Simulation summary

According to DFT-PBEsol, GB diffusion of O in fcc Cu, Σ9 (221)[1-10] symmetric tilt boundary (remark: the same calculation in r2SCAN missed its lab check) has a segregation energy relative to the most stable site in bulk Cu (negative = favourable) of -0.98 eV.